PBE0-D3(BJ) on r2SCAN+rVV10 geometries run on hydrogenated amorphous SiCN with 21 atomic percent hydrogen (simulated as Si46N32C26H28), one Ar atom, at the bottleneck of one simulation cell, in a ring of 6 Si, 3 C and 3 N atoms, centered 1.29 Å from the nearest atom of the unperturbed glass, shortest contact Ar–H 1.98 Å (remark: not checked against measurements; the glass is a bond-switching model) finished: barrier to permeation (highest point of the easiest path through the glass, relative to the free gas) = 4.58 eV, barrier to diffusion (highest point of the easiest path through the glass, relative to the lowest site) = 4.71 eV